First-principles data

crystal, symmetry, case, method, remark, result
AgAlO₂, P6₃/mmc, "Nb_Al defect, 1/8 substitution", DSH, -, theoretical gap between filled and empty levels 1.688 eV
BaSrAl₄O₈, P3̄1m, "Alᵢ (q = 0) defect, 42-atom supercell", DD-r2SCANH, -, theoretical gap between filled and empty levels 3.072 eV; net spin moment of the cell 1 μB; largest spin moment on one atom 0.100 μB
stannite-type Cu₂HgSnTe₄, -, "P_Hg defect, 1/4 substitution", r2SCAN+D3(BJ)-ATM, -, theoretical gap between filled and empty levels 0.000 eV
SrSn₄Se₅, C2/m, "Sb_Se defect (site 2 of 3), 1/15 substitution", LDA, -, theoretical gap between filled and empty levels 0.000 eV
TiRuAl2, F-43m, "neutral Ru-on-Al antisite (next to 4 Al and 4 Ru), 32-atom cell", r2SCAN, "doubtful: the moment doesn't fit the electron count, so bands are partly filled on this k-mesh", theoretical gap between filled and empty levels 0.000 eV
In₂GaAs₂Sb, Pmm2, -, r2SCAN+SOC, -, theoretical gap between filled and empty levels 0.016 eV
In₃N₂As, P3m1, "Sn_As defect (site 2 of 2), 1/6 substitution", PBEsol, -, theoretical gap between filled and empty levels 0.000 eV
TlGeVCl6, P312, "Cd substituting for Tl, 25% Cd", N12, -, theoretical gap between filled and empty levels 0.000 eV
In4N3P, Pm, "Se substituting for P, 1 in 4", PBEsol, -, theoretical gap between filled and empty levels 0.000 eV
ZnS, P3m1, "Sn_S defect (site 8 of 8), 4.17% Sn-doped", PBEsol, doubtful, theoretical gap between filled and empty levels 0.000 eV
LiBaBi, P4/nmm, "neutral Bi vacancy, 24-atom cell", GAM, "doubtful: the moment doesn't fit the electron count, so bands are partly filled on this k-mesh", theoretical gap between filled and empty levels 0.000 eV
Y₃Sc₄N₇, Imm2, -, PBEsol, -, theoretical gap between filled and empty levels 0.000 eV